According to PBEsol ΔSCF on r²SCAN+rVV10 geometries, an O atom (bonded to C and Al; accepting an H bond from N) of intact adsorbed AlMe2(OiPr) on TiN(111), with a full layer of NH in the places of the next N (coverage 1.08 per nm²) (remark: not checked against measurements; an idealized termination; the hole is probably overscreened in this small cell) has a core-level O 1s binding-energy shift (relative to O bonded to C and Al in gaseous AlMe2(OiPr), after adding the adsorbate-free surface's work function) of -2.99 eV.
According to optB88-vdW//rev-vdW-DF2, Co(Me-amd)2 adsorbed on Si-terminated CoSi2(111) precovered with 2.0 Me-amd per nm² (1.49 nm² cell, Me-amd: N,N'-dimethylacetamidinate) (remark: the same calculation in rev-vdW-DF2 missed its lab check on clean surfaces; the layer rearranges into a higher form than its reference, and a lower one may exist) has an adsorption energy (negative if bound) of -2.76 eV and a change in adsorption energy from the clean surface (positive if weaker) of 1.33 eV.
At the DFT (r2SCAN) level, a freestanding [2-1-10]-oriented nanowire, 1.56 nm in diameter, of tantalum(III) nitride (TaN) in P-6m2, no. 187 (modeled as a periodic Ta$_{26}$N$_{26}$ cell of 52 atoms) (remark: this method missed its lab check on elements' work functions; magnetic here, unlike the bulk, perhaps spuriously) shows a work function of 4.53 eV.
At the r²SCAN on HSE06 geometries level, Pd on Ti's site in tetragonal SrTiO3 in I4/mcm (charge -1, spin 1/2, about C1 symmetry, nucleus: O with 1 Ti at 1.88 Å, 1 Pd at 2.01 Å and 4 Sr at 2.67 to 2.86 Å, 2.01 Å from the atom with the most spin) (remark: some of the distortion may be the host's own; in a test radical the isotropic part was over 25% off the all-electron value) shows an isotropic ¹⁷O hyperfine coupling a of -22.3 MHz and an axial ¹⁷O hyperfine coupling b (A∥ = a + 2b) of -3.19 MHz.
At the RPBE level, a Ge adatom on Ni(111) shows a distance to the nearest Ni atom (at its lowest site) of 2.35 Å, a height above the clean surface's outermost atom (at its lowest site) of 1.86 Å, a Bader charge (at its lowest site) of 0.27 e, a magnitude of its Hirshfeld spin moment (at its lowest site) of 0.11 μB and an energy in the hcp hollow less that in the fcc hollow of 0.003 eV.
According to r²SCAN ΔSCF on r²SCAN+rVV10 geometries, an O atom (bonded to Ru) of intact adsorbed RuO4 on bare Al(111) surface (surface coverage 0.91 nm⁻²) (remark: its lab check passed, but had no case like this; at best metastable, as a reacted form is lower; a charge-transfer final state, so the main line may lie higher) has a core-level O 1s binding energy (from the Fermi level, calibrated to one measured line) of 529.61 eV.
At the DFT (r2SCAN) level, an In atom (bonded to 5 O at 2.04 to 2.32 Å) in amorphous In-Ga oxide (In:Ga = 2:1) (defect-free, quenched sample 7) (remark: such values missed their lab check, which had only other elements; a learned potential made the glass) shows a quadrupole coupling C_Q of ¹¹⁵In of 172 MHz and a field-gradient asymmetry η of 0.68.
According to HISS, $\mathrm{Mg_{Ge}}$ in α-quartz germanium oxide (net magnetization 0 μB (q = 0), 1 μB (q = -1), metastable geometry for q = -1) (remark: it has rearranged away from the named sites; one vibration describes it poorly; from an extrapolated curve; such values missed their lab check) has a Huang Rhys factor (charge -1, from the geometry of charge 0) of 76.
According to DFT (r2SCAN), interstitial H at the (103)[010] symmetric tilt grain boundary in C11b WSi2 (most stable interstitial site, one solute atom per 1.00 nm²) (remark: not checked against measurements) has a segregation energy from an interstitial site in bulk WSi2 (negative if bound) of -0.08 eV.
According to rev-vdW-DF2, the band of the bend of OH bonded to three Hf (mixed with the twist of NH2 bonded to two Hf; the lower in wavenumber of 2 such; one mode per cell) at the reacting site after the step N-H* + HfCl4 → N-HfCl3* + HCl on m-HfO$_{2}$(001), aminated, with bridging NH$_{2}$ and bridging OH densities of 3.8 and 3.8 per nm² respectively (simulation cell of 1.1 nm²) (remark: not checked against measurements; the product may have lower forms) has an infrared intensity (per cell, field normal to the surface) of 15 km/mol.
According to harmonic transition-state theory on optB88-vdW//rev-vdW-DF2, the reaction Ir(C2H4)2(Cp)* + H* → Ir(C2H4)2* + CpH* on Ir(211) (remark: the same calculation in rev-vdW-DF2 missed its lab check on barriers; an adsorbate's ring lies on the surface, and has nearly left its metal; a lower path, on which other bonds change too, may exist; the path's real top is probably higher; only an estimate, as no saddle converged) has a log10 of the forward rate constant in s⁻¹ (200 °C, per site at unit coverages) of -6.2, a log10 of the forward rate constant in s⁻¹ (300 °C, per site at unit coverages) of -2.8 and a log10 of the forward rate constant in s⁻¹ (400 °C, per site at unit coverages) of -0.4.
At the DFT (r2SCAN) level, one impact of a neutral 5 eV F atom on pristine Mo(110) (impacting along the normal, in-plane distances 0.87 Å from the uppermost Mo and 0.84 Å from an Mo 2.1 Å below the top, at 0 K) (remark: not checked against measurements; one trajectory, not a mean) shows a lasting energy change (of the relaxed slab holding the F and whatever left it, at rest, over the untouched slab and the free projectile) of -4.95 eV.